First-principles data

crystal, case, method, remark, ⁶⁷Zn C_Q [MHz]
"gallium zinc oxide (amorphous, 1 Ga per 1 Zn)", "Zn atom (bonded to 4 O; 3.96 Å from the defect) at an O vacancy holding one H (charge +1; as H on metal; the missing O was bonded to 2 Ga and 2 Zn; nearest metals Ga at 1.8 Å, Ga at 2.1 Å, Zn at 2.4 Å, Zn at 2.4 Å and Zn at 3.5 Å)", LAK on r2SCAN geometries, such values missed their lab check; a learned potential made the glass, 13.7